compound  case  functional  remark  average polar shift of Ti in the a direction [Å]  mean polar displacement Δ_Ti along b [Å]  average polar displacement of Ti along c [Å]  ionic polarization calculated from formal charges [μC/cm2]
rutile TiO2 with 2 Sc for Ti and 1 O vacancy in 8 formula units  lowest arrangement found, (110) film clamped to the lattice of RuO2, space group Imm2, the ideal rutile cell's axes a ≤ b  r2SCAN+rVV10  not checked against measurements; for one orientation of the dopants; undoped rutile TiO2 comes out much too soft; includes local shifts around the defects  0.073  0.073  0.000  12.0